Simulation summary

With DFT (PBEsol), we obtain for NbZrTa₂N₄ (Pmm2) an average DOS within approximately ±0.2 eV of the Fermi level of 0.328 states/eV per atom, a GH of 198.1 GPa, a Hill-averaged Young's modulus of 494.9 GPa, a polycrystalline Poisson's ratio ν (Hill average) of 0.249, a polycrystalline longitudinal elastic wave velocity vl of 7.134 km/s and a speed of sound (shear waves, polycrystal) of 4.125 km/s. Calculations on LaRh₂Ge₂ (I4/mmm) with mBEEF yield an average DOS within approximately ±0.2 eV of the Fermi level of 0.449 states/eV per atom. With PET-OMAD-S (machine-learned potential), we obtain for SnSi₃Ge₄ (R3m) a volume per atom of 22.9 Å³ per atom. With DFT (PBEsol), we obtain for CdHg2ZnTe3S (Pm) a formation enthalpy of -0.27 eV atom⁻¹. With PET-OMat-S (machine-learned potential), we obtain for ilmenite-type ZnGeO3 (R-3) (+1.5% biaxial strain in the (11-20) plane) a volume per atom of 10.5 Å³ per atom. Calculations on Au₂Cu (I4/mcm) with WC (remark: doubtful: it includes the strain energy of another functional's geometry) yield a formation enthalpy of 0.04 eV atom⁻¹. Calculations on Rh2In2Sn (P-3m1) (+3% biaxial strain in the (0001) plane) with HSEsol yield a theoretical bandgap of 0.00 eV. With HISS, we obtain for LiZnH₃ (R3̄c) a theoretical bandgap of 3.86 eV.